We ran r²SCAN + T-matrix and Boltzmann transport on P_O in rutile stannic oxide (space group P4_2/mnm, No. 136) (q = +3, P relaxed off-site to a vacancy–interstitial-like geometry, no electron–phonon scattering, defect density 1e20 cm⁻³, isotropic average) (remark: this method missed its lab check on dopants that give free carriers; the defect's scattering is probably a little low) and found that its phonon thermal conductivity degradation (T = 300 K) is 57 % and its Δ(1/κ) at 300 K is 28 m K/kW.

We ran HSE06 (partly with r²SCAN force constants) + T-matrix and Boltzmann transport on Na_Si in zinc-blende Ge0.5Si0.5 (space group F-43m, No. 216) (ordered host, 1×10²⁰ defects per cm³ in charge state 0, spin 2S = 1) (remark: the same calculation in r2SCAN missed its lab check; leaves out scattering by the defect's spin or reorientation; may not be converged in the phonon mesh; the change in the bonds probably reaches beyond the atoms calculated; rough, as its spin state depends on the k-points; the real, disordered material conducts heat much less well; rough, as an atom is too loosely held to be harmonic) and found that its phonon thermal conductivity degradation (T = 300 K) is 77 % and its Δ(1/κ) at 300 K is 26 m K/kW.